Calculated properties

| Crystal | Method | Remark | Ge interstitial(cy) migration barrier along [4-510] [eV] |
|---|---|---|---|
| Ge diffusion along the Σ7 (21-30)[0001] symmetric tilt grain boundary in hcp Ru | DFT (PBEsol) | the same calculation in r2SCAN missed its lab check; may depend on the cell's width | 3.43 |